Simulation summary

a (100)-oriented ordered Ni₂Ge₀.₅Si₀.₅ surface (Pmn2₁) (7.5 Å thick layer) was studied in DFT-LDA, where its density of states N(E) averaged over approximately EF ± 0.2 eV equals 0.665 states/eV per atom. Within DFT (PBEsol), a (110)-oriented Ta₂WRu surface (P4/mmm) (4.5 Å thick layer) is found to have a density of states N(E) averaged over approximately EF ± 0.2 eV of 1.057 states/eV per atom. a (100)-oriented PtNiSi surface (I4̄m2) (5.8 Å thick layer) was studied in DFT (PBE), where its density of states N(E) averaged over approximately EF ± 0.2 eV equals 0.297 states/eV per atom. HfTa₂Nb₂C₅ (Imm2) was studied in r2SCAN meta-GGA (remark: doubtful: the k-mesh, or the interpolation on it, may be too coarse), where its density of states N(E) averaged over approximately EF ± 0.2 eV equals 0.267 states/eV per atom.